Q: What does LAK on r²SCAN geometries give for the nearest metal to an H on metal at an O vacancy holding one H (charge +1) in a-Ga-Zn-O (cation ratio Ga:Zn = 2:1) (remark: such values missed their lab check; a learned potential made the glass; some sites include a lasting rearrangement of the glass)?
A: The site-averaged magnitude of the ⁷¹Ga NMR quadrupolar coupling C_Q (23 such Ga sites) is 18.6 MHz, the ⁷¹Ga nuclear quadrupole coupling constant C_Q (smallest absolute value, 23 sites with Ga in that position) is 8.6 MHz, the ⁷¹Ga QCC magnitude (C_Q), max. of 23 sites where the metal is Ga is 28.4 MHz, the 1σ width of the distribution of ⁷¹Ga quadrupolar coupling magnitudes C_Q over 23 sites where that atom is gallium is 6.1 MHz, the ⁷¹Ga mean absolute C_Q over 18 sites bonded to 3 O and 1 H is 19.3 MHz and the ⁷¹Ga mean absolute C_Q over 5 sites bonded to 4 O and 1 H is 15.7 MHz.

Task: estimate the r²SCAN result for the metal atom (of those within 4 Å) whose 1s level changes most at interstitial H (charge +1) in non-crystalline In–Ga–Zn oxide with [In]:[Ga]:[Zn] = 1:1:4 (remark: such values missed their lab check; a learned potential made the glass; some sites include a lasting rearrangement of the glass).
Answer: ⁷¹Ga QCC magnitude (C_Q), max. of 4 sites where the metal is Ga 22.7 MHz and 1σ width of the distribution of ⁷¹Ga quadrupolar coupling magnitudes C_Q over 4 sites where that atom is gallium 6.3 MHz

Q: What does LAK on r²SCAN geometries give for the nearest metal to an H on metal at an O vacancy holding two H (charge 0) in amorphous In-Ga-Zn oxide (In:Ga:Zn = 1:3:6) (remark: such values missed their lab check; a learned potential made the glass; some sites include a lasting rearrangement of the glass)?
A: The site-averaged magnitude of the ⁷¹Ga NMR quadrupolar coupling C_Q (7 such Ga sites) is 18.7 MHz, the ⁷¹Ga nuclear quadrupole coupling constant C_Q (smallest absolute value, 7 sites with Ga in that position) is 8.3 MHz, the ⁷¹Ga QCC magnitude (C_Q), max. of 7 sites where the metal is Ga is 30.8 MHz and the 1σ width of the distribution of ⁷¹Ga quadrupolar coupling magnitudes C_Q over 7 sites where that atom is gallium is 8.2 MHz.